Si2N2O (Cmc21), B on Si's site, charge 0, spin 1/2, about C1 symmetry, nucleus: N with 1 B at 1.70 Å and 2 Si at 1.79 to 1.81 Å, with the most spin by HSE06 hybrid DFT => isotropic ¹⁴N hyperfine coupling a 29.9 MHz, axial ¹⁴N hyperfine coupling b (A∥ = a + 2b) 37.9 MHz, quadrupole coupling eQVzz/h of ¹⁴N 3.94 MHz, field-gradient asymmetry η 0.04, net spin on the atom (in its Voronoi cell) 0.796 electrons, net s spin on the atom (in its PAW sphere) 0.021 electrons
β-silicon nitride (No. 176), Pt substitutional on Si, charge -1, spin 1/2, about C1 symmetry, nucleus: N with 2 Si at 1.66 to 1.67 Å and 1 Pt at 1.97 Å, 1.97 Å from the atom with the most spin by PBEsol on HSE06 geometries => isotropic ¹⁴N hyperfine coupling a 3.77 MHz, axial ¹⁴N hyperfine coupling b (A∥ = a + 2b) 3.24 MHz, quadrupole coupling eQVzz/h of ¹⁴N -1.78 MHz, net spin on the atom (in its Voronoi cell) 0.066 electrons
α-gallium nitride, defect pair of a Fe substitutional on Ga and a N vacancy, charge 0, spin 2, about Cs symmetry, nucleus: N with 3 Ga at 1.91 to 1.94 Å and 1 Fe at 2.02 Å, 2.02 Å from the atom with the most spin, mean of 2 alike by DD-PBE0 on HSE06 geometries => isotropic ¹⁴N hyperfine coupling a 2.99 MHz, axial ¹⁴N hyperfine coupling b (A∥ = a + 2b) 0.58 MHz, quadrupole coupling eQVzz/h of ¹⁴N -0.88 MHz, net spin on the atom (in its Voronoi cell) 0.070 electrons
2H-aluminum nitride, native Al interstitial, charge +2, spin 1/2, about C3v symmetry, nucleus: N with 5 Al at 1.83 to 2.21 Å, 1.83 Å from the atom with the most spin, mean of 3 alike by r2SCAN on HSE06 geometries (remark: this charge is never the stable one; in a test radical the isotropic part was over 25% off the all-electron value) => isotropic ¹⁴N hyperfine coupling a 17.6 MHz, axial ¹⁴N hyperfine coupling b (A∥ = a + 2b) 1.56 MHz